DFT results

a-InGaZnO₄ cooled at a rate of 3 × 10¹² K/s, O atom (bonded to 1 In, 1 Ga and 1 Zn; 2.60 Å from the defect) at an O vacancy holding two H (charge +2; as one H on metal and a hydroxyl; the missing O was bonded to 3 Ga; nearest metals Ga at 1.6 Å, Ga at 2.1 Å, Ga at 2.7 Å, Ga at 2.9 Å and In at 3.4 Å) / LAK on r²SCAN geometries (remark: such values missed their lab check; a learned potential made the glass; includes a lasting rearrangement of the glass) / ¹⁷O QCC (C_Q) 5.80 MHz